Computed values

hexagonal boron nitride, O_N–O_N, at the measured lattice, charge -1, spin 1/2, about C1 symmetry, nucleus: B with 1 O at 1.41 Å, 1 N at 1.58 Å and 1 B at 1.63 Å, with the most spin
functional: r2SCAN on HSE06 geometries
remark: in a test radical the isotropic part was over 25% off the all-electron value
isotropic ¹¹B hyperfine coupling a: 36.7 MHz
axial ¹¹B hyperfine coupling b (A∥ = a + 2b): 21.8 MHz